WC-type molybdenum mononitride, (0001) face
functional: r2SCAN+rVV10
E_vac − E_F: 5.87 eV
experimental value: MoN (phase not stated): work function 5.33 eV (capacitor top electrode material)

SnGeS2 [P2_1/m]
functional: HSE
calculated band-gap energy: 1.13 eV

B4O5Cl2 [C2], (0 0 1) face
functional: band alignment in G0W0 (on r2SCAN's bands)
IP (G0W0): 10.32 eV
electron affinity χ of the lowest-energy surface from G_0W_0: 0.80 eV

Cs2CaF4 [I4/mmm]
functional: r2SCAN+rVV10
magnetization M: 0.00 Bohr magnetons per atom

Gd2RuPd [P4/mmm]
functional: r²SCAN
D_calc: 10.35 g cm⁻³
formation energy with respect to competing phases: -21 meV/atom
cohesive energy of the solid: 5.19 eV atom⁻¹
DOS at the Fermi level: 0.30 per eV per atom

Sr2Pt2Cd [Immm], (0 0 1) face
functional: r²SCAN
E_vac − E_F: 2.26 eV

T2 phase W5SiB2
functional: r²SCAN
D_calc: 15.96 g cm⁻³
formation energy with respect to competing phases: -14 meV/atom
cohesive energy of the solid: 7.38 eV atom⁻¹
DOS at the Fermi level: 0.48 per eV per atom

Cu6GaAl [Fm-3m]
functional: r²SCAN
magnetization M: 0.00 Bohr magnetons per atom

UReO6 [Pnma]
functional: r²SCAN
volume: 15.2 Å^3/atom

NV⁻ in 3C-SiC with side Sn and back Sn at (+1.2, +1.2, 0)% strain, 3% ¹³C and 6% ²⁹Si
functional: our DFT code (PBE, 216 sites) and PyCCE
a_iso(¹³C) at C1: 114 MHz
mean number of nuclear memory spins per centre: 0.894
free-induction decay time T_2*: 0.411 µs
T_2,echo: 1.02 ms

PaPt [Pm-3m], (2 1 0) face
functional: GGA-PBE
remark: perhaps lowered by a distortion
surface energy per unit area: 1.23 J/m2

Zr7Pd13 [C2/m]
functional: BEEF-vdW
E_form: -0.72 eV atom⁻¹

Hf2Ge3Te [Cmcm]
functional: r2SCAN+rVV10
volume: 20.2 Å^3/atom

thulium borate [Cmcm]
functional: r2SCAN, with faces that a learned potential relaxed and DFT didn't
formation energy of a 5 nm nanoparticle from MLIP-relaxed slabs (no DFT relaxation): -3.334 eV atom⁻¹

CsLuO2 [P6_3/mmc]
functional: r2SCAN+rVV10
formation energy with respect to competing phases: -18 meV/atom

threefold N beside Nb in HfO2, 6 nm on 3.5 nm of SiO2
functional: VASP (PBEsol, Makov-Payne)
memory window (MW): 2.07 V

Cu3Au-type Al3Sc at Sc richness 0.5
functional: our DFT code (PBE, five facets)
relative surface area of {100} faces: 25.8 %
relative surface area of the dominant facets: 50.0 %
averaged work function: 4.06 eV
avg. surface stress: 1.28 N/m

TaWB6 [R3m]
functional: r²SCAN
E_form: -0.41 eV atom⁻¹

K2Pt7 [R-3m]
functional: r²SCAN
E_form: -0.16 eV atom⁻¹

HfTi2 [P6/mmm], (11-22) face
functional: r²SCAN
surface energy per unit area: 2.06 J/m2

Ca2SbI [R-3m]
functional: HSE
calculated band-gap energy: 1.76 eV

TlBaOBr [Pmmn], (1 1 1) face
functional: rev-vdW-DF2
surface energy per unit area: 0.14 J/m2

CdS on GaAs at +0% strain, cation first
functional: our DFT code (r2SCAN)
remark: positive if it keeps its carrier in the second material
valence band discontinuity: 1.48 eV
conduction band offset (CBO): -0.819 eV

PbBiO(PO4) [P-1]
functional: r²SCAN
magnetization M: 0.00 Bohr magnetons per atom

sample of ZnTe grown at 1000 °C (anion share 1) with 10^20.3 Li and 10^19.5 S dopant atoms per cubic centimeter
functional: our DFT code (r2SCAN)
log10 of the hole concentration in cm⁻³: 20.27
log₁₀ of the concentration of compensating charges in cm⁻³: 18.26
log10 of the solid solubility limit in atoms/cm³: 20.76
solute supersaturation Δμ: -0.163 eV

CuBr–CuI mixed crystal with 30% CuI and Li impurities at a density of 10^16 cm⁻³ (growth conditions: 100 °C, anion share 0.7)
functional: HSE (33% exact exchange) with PBEsol spin-orbit shift
acceptor energy level: 0.212 eV

Ba2NiP [Cmcm]
functional: r²SCAN
E_form: -0.59 eV atom⁻¹

ThAl4C4 [I4/m]
functional: r2SCAN+rVV10
E_form: -0.35 eV atom⁻¹

Zr5Ge2Si [Cmcm], He interstitial (He_i)
functional: r²SCAN
binding energy (BE) of one additional He atom: -2.01 eV
partial atomic volume of a single added He atom: 4.6 Å³
net cell magnetic moment change ΔM for one added He atom: 0.00 μB

nitratine (sodium nitrate) [R-3c]
functional: HSE
calculated smallest valence-to-conduction band separation at the same k-point: 5.46 eV

Sc3Si5/Si (Ca first, B fraction 2/3 in plane 2, doping 3 × 10²⁰ cm⁻³)
functional: our DFT code (LDA)
electron Schottky barrier: 0.494 eV
separation work: 2.37 J/m2
depth of the Fermi energy within the bands of the slab itself: 0.021 eV
log10 of the p-type contact resistance-area product: -9.18 Ω cm²

LiBaN [P6_3/mmc]
functional: GGA-PBE
E_form: -0.22 eV atom⁻¹